CrO$_6$W (space group P4/n, tetragonal) was studied in rev-vdW-DF2, where its volume equals 13 Å³/atom.